compound, symmetry, case, theory, result
scheelite-type LuVO4, I41/a, -, r2SCAN meta-GGA, optical transition energy (median) 6.867 eV
trigonal Li3LaAs2, P-3m1, -, G0W0+BSE, optical transition energy (median) 3.176 eV
Ti2PtNiSi2, R3m, "+2.4% uniaxial strain along [11-20], other dimensions held", r2SCAN meta-GGA, optical transition energy (median) 2.908 eV; energy relative to the unstrained structure 7.429 meV/atom; tension-positive uniaxial stress 6.626 GPa
tetragonal Ba2CdSe2F2, P-4m2, +3.6% shear strain between [100] and [001], TASK, optical transition energy (median) 7.478 eV
tetragonal KAlSe2, I4/mcm, -2.4% biaxial strain in the (001) plane, r2SCAN meta-GGA, optical transition energy (median) 6.646 eV; energy relative to the unstrained structure 6.189 meV/atom; average of the two in-plane principal stresses (tension taken as positive) -1.605 GPa
trigonal YLuLa2O6, P-3m1, -, SCAN, optical transition energy (median) 8.548 eV
rhombohedral Mg3CrO6, R3, -, OFR2, optical transition energy (median) 2.001 eV
cubic Cs2AuRhCl6, Fm-3m, -, r2SCAN meta-GGA, optical transition energy (median) 2.083 eV
orthorhombic CaSnO2, Pmmn, -, HSE06+BSE, optical transition energy (median) 1.109 eV
cubic Cs2CuRhF6, Fm-3m, -, r2SCAN meta-GGA, optical transition energy (median) 1.403 eV
cubic NaYbF3, Pm-3m, -, HSE06+BSE, optical transition energy (median) 10.94 eV
tetragonal SrSnO3, P4/mbm, on the lattice of CaSnO3, r2SCAN meta-GGA, optical transition energy (median) 10.31 eV
chalcopyrite CdSnAs2, -, +0.75% biaxial strain in the (110) plane, mTASK, optical transition energy (median) 3.799 eV
Ag2CaSiS4, Pmn21, +3% biaxial strain in the (001) plane, DFT (PBEsol), optical transition energy (median) 5.453 eV; energy relative to the unstrained structure 9.085 meV/atom; average of the two in-plane principal stresses (tension taken as positive) 2.233 GPa
trigonal PtTl2F6, P-3m1, -, DFT (PBEsol), optical transition energy (median) 6.846 eV
tetragonal H4Pb2CuO4I2, P4mm, -, GW (G0W0@r2SCAN), optical transition energy (median) 8.915 eV
orthorhombic Cu2AlBS4, Fmm2, -, r2SCAN meta-GGA, optical transition energy (median) 6.447 eV; E − E(I-4 ordering) 37.26 meV/atom
spinel Si3N4, -, +1.5% biaxial strain in the (111) plane, DFT (PBEsol), optical transition energy (median) 9.666 eV; energy relative to the unstrained structure 8.972 meV/atom; average of the two in-plane principal stresses (tension taken as positive) 11.48 GPa
HfO3, Cmcm, -1% biaxial strain in the (010) plane, rev-vdW-DF2, optical transition energy (median) 9.202 eV; energy relative to the unstrained structure 2.704 meV/atom; average of the two in-plane principal stresses (tension taken as positive) -3.401 GPa
SeO2, P42/mbc, +2.25% shear strain between [110] and [001], rev-vdW-DF2, optical transition energy (median) 6.197 eV; energy relative to the unstrained structure 0.058 meV/atom; τ_shear 0.049 GPa
K2CaPbI6, Fm-3m, -, r2SCAN meta-GGA, optical transition energy (median) 5.997 eV
Ruddlesden-Popper Ba2ZrO4, I4/mmm, +2% uniaxial strain along [001], DFT (PBEsol), optical transition energy (median) 7.988 eV; energy relative to the unstrained structure 3.087 meV/atom; tension-positive uniaxial stress 3.100 GPa
tetragonal Ca3Ga2O6, I4/mmm, -, TASK, optical transition energy (median) 10.67 eV
tetragonal ordered GaP0.75As0.25, I-42m, -, r2SCAN meta-GGA, optical transition energy (median) 4.721 eV